Calculated properties

1. tetragonal ordered In0.5Al0.5P in P-4m2, Co incorporated on the In sublattice (Co_In), with the pure elements as reservoirs: rev-vdW-DF2 with HSE06 band edges (remark: not checked against measurements) defect formation energy at mid-gap 1.21 eV, ground-state defect charge for EF − EV = Eg/2 -1 e
2. a-InGaZnO (In:Ga:Zn = 1:3:6), Zn atom (bonded to 4 O; 3.09 Å from the defect) at an O vacancy (charge +2; the missing O was bonded to 4 Zn; nearest metals Zn at 2.4 Å, Zn at 2.8 Å, Zn at 3.0 Å, Zn at 3.1 Å and Ga at 3.6 Å): LAK on r2SCAN geometries (remark: such values missed their lab check; a learned potential made the glass; includes a lasting rearrangement of the glass) ⁶⁷Zn quadrupolar coupling constant C_Q 25.5 MHz
3. a-InGaZnO (In:Ga:Zn = 2:1:2), Zn atom (with a share of the trapped electrons; neighbours O at 1.95, 2.00 and 2.24 Å; nearest metal In at 2.56 Å; 4.37 Å from the defect) at interstitial H (charge -1; as a hydroxyl; nearest metals Zn at 2.4 Å, Zn at 2.5 Å, In at 2.7 Å, In at 2.9 Å and In at 3.0 Å): HSE06 ΔSCF on r2SCAN geometries (remark: not checked against measurements; a learned potential made the glass; it may ionize in a larger cell; metals trap two of the electrons, and in HSE06 such forms are almost never as stable as charge +1; includes a lasting rearrangement of the glass; without the cell's charged background, about 0.2 eV higher per unit of positive charge) Zn 2p chemical shift in binding energy, referenced to the average of all Zn sites in the defect-free film -0.11 eV
4. the reaction CH2C(C)C(C)CH2* → CH2C(C)CC* + CH2* on Al/Ru-terminated RuAl(110): RPBE//rev-vdW-DF2 Ea from the adsorbed reactant 1.45 eV
5. reaction MoO2(acac)2* → MoO2(acac)* + acac* on Mo(321) precovered with 1.2 acac per nm², 1.67 nm² cell, acac: acetylacetonate: rev-vdW-DF2 (remark: this method missed its lab check on clean surfaces' barriers; the barrier may be far too high, as the path may not begin at the reactant's lowest pose; DFT didn't follow the whole path) Ea from the adsorbed reactant 0.89 eV, transition-state energy referenced to the vapour-phase reactant -5.29 eV
6. Si(100)-(2×1):H surface (initially one H per dimer atom) with HCl added at a coverage of 2.5 nm⁻², recoil ejection of SiHCl from the surface, kick along the outward normal to the group SiHCl as a whole, which has 2 Si-Si bonds to the surface and whose Si lies 3.12 Å below the highest atom, 1.18 nm² cell at 0 K: r2SCAN+rVV10 on r2SCAN geometries (remark: the same calculation in r2SCAN missed its lab check on differences between elements' cohesive energies) E_removal (neutral SiHCl to infinite separation, unrelaxed) 4.89 eV
7. a-HfO2 (6.7 F/nm²), surface Hf atom (bonded to 5 O and F, and to N of the adsorbate; 3.3 Å below the adsorbate-free surface's top heavy atom) beside intact adsorbed Hf(NMe2)4, coverage 0.84 per nm²: HSE06 ΔSCF on r2SCAN+rVV10 geometries (remark: its lab check passed, but had no case like this; one small patch, and a learned potential made the glass; the surface is metastable, as it has a lower form; less sure for a transition metal in a compound) Hf 4f7/2 chemical shift referenced to the substrate's own Hf 4f7/2 line 0.44 eV
8. Si vacancy (V_Si) near the SiO2/4H-SiC(1-100) interface, 0.2 Å into the 4H-SiC from interface 2, at a site bonded to 3 C + 1 O: r2SCAN (remark: one site in one model; a broken-symmetry spin state; the same calculation in HSE06 missed its lab check) spacing of the (q/q−1) and (q+1/q) charge transition levels, U_eff = ε(q/q−1) − ε(q+1/q), at q = -2 0.97 eV
9. rhodium cluster (4 atoms) on SiO2 (α-cristobalite, (101) surface, 4.9 NH2 per nm²), lowest form found, unreacted with the surface: r2SCAN+rVV10 (remark: this method missed its lab check; may include a change of the surface itself; rests on an intact structure that is metastable against reacting with the surface; the surface is metastable, as it has a lower form) binding energy per atom relative to isolated adatoms (positive = bound) 0.76 eV, energy required to detach a single atom from the cluster onto the bare surface as an isolated adatom 1.51 eV, energy per atom relative to the bulk metal 2.80 eV, average binding energy per atom of the supported cluster, free-atom reference (positive = bound) 2.99 eV, fragmentation energy into adsorbed clusters of 2 and 2 atoms 0.78 eV
10. GaN, Zn incorporated on the Ga sublattice complexed with Zn incorporated on the Ga sublattice (Zn_Ga–Zn_Ga), in its lowest form at each charge: r2SCAN (remark: not checked against measurements) minimum principal component of the elastic dipole tensor, charge state -1, Fermi level at the valence band maximum (positive for expansion) -2.0 eV, intermediate principal value of the elastic dipole tensor (positive = expansive) for charge state -1, Fermi level at the VBM 4.3 eV, maximum eigenvalue of the elastic dipole tensor Pij for q = -1 and EF = E_VBM (positive = expansive) 7.6 eV
11. amorphous In-Ga-Zn oxide (In:Ga:Zn = 3:2:1), O atom (bonded to 2 In, 1 Ga and 1 Zn; 3.97 Å from the defect) at an O vacancy holding one H (charge +1; as H on metal; the missing O was bonded to 2 In and 1 Ga; nearest metals In at 1.9 Å, In at 2.1 Å, Ga at 2.7 Å, Ga at 3.1 Å and Ga at 3.4 Å): r2SCAN (remark: not checked against measurements; a learned potential made the glass; without the cell's charged background, about 0.2 eV higher per unit of positive charge; with the core hole its sign may differ) initial-state O 1s core-level binding energy shift relative to the O average in the defect-free film 0.32 eV, defect-induced initial-state shift in the O 1s binding energy of the same atom -0.01 eV
12. MgO in Fm-3m, Ga on Mg's site next to Ga on Mg's site, charge 0, atom: Ga with 6 O at 2.23 to 2.39 Å, part of the defect: HSE06 ΔSCF on r2SCAN geometries (remark: such values missed their lab check, which had only other elements) Ga 2p core-level shift with respect to Ga_Mg in the +1 charge state -2.39 eV